Computed values

NiCu$_{6}$Zn in #123, neutral Ni-on-Zn antisite (Ni$_{Zn}$), 32-atom cell; BEEF-vdW; density of states within about 0.4 eV of the Fermi level 0.357 states/eV per atom
GaSH in #1, As-for-S substitution (As$_{S}$) (site 1 of 2), 1 in 8; r2SCAN+D3(BJ); substitution energy 2.32 eV